DFT results

Within DFT (PBEsol), RbRhTe2 (R-3m) is found to have a bulk elastic modulus of 45 GPa.
CrB-type NiB was studied in PET-OMAD-S (machine-learned potential), where its bulk elastic modulus equals 271 GPa.